## Ag substituting for Al at the Σ3 (112)[1-10] symmetric tilt grain boundary in CsCl-type RhAl, substituting on the most compressed Al site, one solute atom per 0.87 nm²
r2SCAN results
remark: not checked against measurements
E_seg vs. substitutional solute in bulk RhAl (E_seg < 0: segregation favored): 0.18 eV

## a single Ge adatom on Re(0001)
r2SCAN+rVV10 results
remark: not checked against measurements
adatom adsorption energy E_ads (gas-phase atom as zero, negative if bound): -4.898 eV